Computed values

Al$_6$Pt$_3$Co in P3m1 (biaxially strained by +0.8% in the (0001) plane) was studied in GGA-PBEsol, where its N(E) within ~0.2 eV of E$_F$ equals 0.326 states/eV per atom, its strain energy E$_s$ equals 1.798 meV/atom and its half-trace of the in-plane stress tensor (compression negative) equals 2.281 GPa. Within GGA-PBEsol, CoPtAl2 in Fm-3m is found to have a N(E) within ~0.2 eV of E$_F$ of 0.380 states/eV per atom, a ⟨v$_F$⟩ of 5.431 10⁵ m/s, a degree of spin polarisation around E$_F$ of -6.28 % and a largest single-site spin moment (m$_{max}$) of 0.941 Bohr magnetons. GeS in P6$_3$/mmc was studied in GGA-PBE, where its N(E) within ~0.2 eV of E$_F$ equals 0.126 states/eV per atom. Ga3AlN3P in P3m1 was studied in r²SCAN, where its N(E) within ~0.2 eV of E$_F$ equals 0.042 states/eV per atom. Within WC, SnHfS$_4$ in Cmmm (biaxially strained by -1.5% in the (001) plane) is found to have a N(E) within ~0.2 eV of E$_F$ of 0.108 states/eV per atom. VTiGe$_2$ in Pmmm (at 1.5 gigapascals) was studied in GGA-PBEsol, where its N(E) within ~0.2 eV of E$_F$ equals 0.709 states/eV per atom. TaZrSi$_2$ in Pmm2 was studied in r²SCAN+rVV10, where its N(E) within ~0.2 eV of E$_F$ equals 0.487 states/eV per atom and its ⟨v$_F$⟩ equals 6.054 10⁵ m/s. Within GGA-PBE, TaSiC$_2$ in R3m is found to have a N(E) within ~0.2 eV of E$_F$ of 0.391 states/eV per atom and a ⟨v$_F$⟩ of 3.622 10⁵ m/s.